{"compound": "InAl3As4", "space_group": "P-43m", "system": "+1.5% uniaxial strain along [001]", "method": "PBE", "calculated minimum direct band gap [eV]": 1.081}
{"compound": "tetragonal lead zirconium oxide PbZrO₃", "space_group": "P4mm, #99", "method": "HSE06@PBE", "calculated minimum direct band gap [eV]": 3.702}
{"compound": "tetragonal tin oxide SnO₂", "space_group": "P4₁2₁2, #92", "system": "at 6 GPa", "method": "PBE0@PBE", "calculated minimum direct band gap [eV]": 3.474, "lab value": "SnO2 (tetragonal, P42/mnm) at ambient pressure: band gap 3.6 eV"}
{"compound": "monoclinic GeSi₂N₄", "space_group": "Pm, #6", "system": "-1% uniaxial strain along [010]", "method": "GFN1-xTB (tight binding)", "calculated minimum direct band gap [eV]": 3.957}